DFT results

Crystal  Space group  System  Theory  Remark  Electron affinity [eV]
WSTe  No. 164  freestanding sheet, 5-layer slab  LDA  doubtful  4.98
(112̄0)-oriented BiSb surface  No. 160  film thickness 4.5 Å  LAK  -  4.29